First-principles data

| formula | symmetry | functional | result |
|---|---|---|---|
| Y$_2$PdAgGa$_4$ | Amm2 | r²SCAN | average Bader volume of Y 15.7 Å^3; average Bader volume of Pd 22.0 Å^3; average Bader volume of Ag 21.5 Å^3; average Bader volume of Ga 18.8 Å^3 |
| Ti$_6$NiPt$_5$ | C2/m | r²SCAN | mean net atomic charge of Ti from Bader analysis 1.37 e; mean net atomic charge of Ni from Bader analysis -0.72 e; mean net atomic charge of Pt from Bader analysis -1.50 e |